DFT results

## B2 Be1 C2 (Cc, #9)
DFT-HSE06 results
ΔHf: -0.11 eV per atom

## Br5 F1 Tl2 V2 (P-1, #2)
r2SCAN+U+rVV10 results
ΔHf: -1.33 eV per atom

## Cs1 Fe4 K1 O7 (P312, #149)
DFT-r2SCAN results
ΔHf: -1.69 eV per atom

## Cd1 Mg1 O6 Se2 (P2_1/c, #14)
DFT-r2SCAN results
ΔHf: -1.44 eV per atom

## Li4TiO4 (lithium orthotitanate) (Fmm2, #42)
r2SCANh results
ΔHf: -2.56 eV per atom

## Cs2KYbF6 (Fm-3m)
DFT-r2SCAN results
ΔHf: -3.48 eV per atom

## RbVO2F (Pmm2)
r2SCAN+rVV10 results
ΔHf: -2.70 eV per atom

## Li1 Mn2 N3 (Cmc2_1, #36)
DFT-r2SCAN results
ΔHf: -0.43 eV per atom

## Ga1 La1 Pd1 (I4_1md, #109)
DFT-r2SCAN results
ΔHf: -0.85 eV per atom

## CrSi2 (chromium disilicide) (I4/mmm, #139)
DFT-r2SCAN results
ΔHf: -0.27 eV per atom
measured: CrSi2 (hexagonal, P6222): formation enthalpy -100.5 kJ/mol (298 K)

## Sc2O3 (R-3c)
DFT-PBE results
ΔHf: -3.50 eV per atom
measured: Sc2O3 (Ia-3): formation enthalpy -1906.7 kJ/mol (298 K)

## TaO2Cl (tantalum dioxychloride) (P2_1/c, #14)
DFT-r2SCAN results
ΔHf: -2.59 eV per atom

## Ni5 O12 W2 (R-3, #148)
r2SCAN+U results
ΔHf: -1.55 eV per atom

## F6 Mg1 V2 (P2_1, #4)
r2SCAN+U results
ΔHf: -3.24 eV per atom

## Ba1 S2 Se1 Ti1 (C222_1, #20)
DFT-HSE06 results
ΔHf: -1.80 eV per atom

## GaI3 (gallium triiodide) (I222, #23)
r2SCAN+D4 results
ΔHf: -0.54 eV per atom
measured: GaI3 (phase not stated): formation enthalpy -238.9 kJ/mol (298 K)